Computed values

a mean-field microkinetic model on rev-vdW-DF2 (worse than guessing on published processes) run on thermal ALD of Ni onto the Ni(111) surface, NiCp(NO) pulse then NH3 pulse, doses: 10 Pa for 2 s then 100 Pa for 10 s, with 5 s purges (remark: this model missed its lab check; may miss an oxide, with no Hubbard U; the model has no sink for the precursor's carbon, so any that stays limits growth; saturation is unsure, as dense layers rebuild the surface; self-limited growth) finished: net areal density of Ni atoms added per cycle at 400 °C = 3.9 atoms/nm²
a mean-field microkinetic model on RPBE//rev-vdW-DF2 (worse than guessing on published processes) run on thermal (non-plasma) ALD of NiSi on Ni/Si-terminated NiSi(010), b < a < c, using Ni(Me-amd)2 and then SiH2Cl2, doses: 10 Pa for 2 s then 100 Pa for 10 s, with 5 s purges, Me-amd: N,N'-dimethylacetamidinate (remark: this model missed its lab check; may include a sideways shift of the top layer, which this method favours; growth from the precursor alone may be false; the precursor already loosens a ligand as it lands; the model has no sink for the precursor's carbon, so any that stays limits growth; some by-products' volatility is assumed; saturation is unsure, as dense layers rebuild the surface; unlimited, CVD-like growth from an endless supply of gas, off the film's composition, with solid C favoured) finished: net areal density of Ni atoms added per cycle at 200 °C = 1.1 atoms/nm², net areal density of Si atoms added per cycle at 200 °C = 0.00 atoms/nm², net areal density of Ni atoms added per cycle at 400 °C = 7000 atoms/nm², net areal density of Si atoms added per cycle at 400 °C = 5.8 atoms/nm²